bare (111)-oriented iridium surface, surface Ir atom (bonded to 9 Ir, and to 2 C of the adsorbate; 0.1 Å above the adsorbate-free surface's top heavy atom) beside intact adsorbed C2H2, coverage 0.98 per nm²
functional: r2SCAN+rVV10
shortest bond length Ir-Ir: 2.71 Å
longest bond length Ir-Ir: 2.78 Å
shortest bond length Ir-C (to the adsorbate): 2.18 Å
longest bond length Ir-C (to the adsorbate): 2.19 Å